Calculations on titanium tin oxide (TiSnO₄) [Cmm2] with DD-r²SCANH with spin-orbit coupling yield a calculated energy gap of 4.22 eV. Calculations on Na₂B₁₄P₂O₅N₁₄H₂ [P-1] with HSE yield a calculated energy gap of 5.73 eV. Calculations on potassium vanadium molybdenum selenide (KVMo₂Se₆) [P-62m] with r²SCAN yield a calculated energy gap of 1.15 eV. With r²SCAN+rVV10, we obtain for AlSi₂P [R3m] a calculated energy gap of 1.01 eV.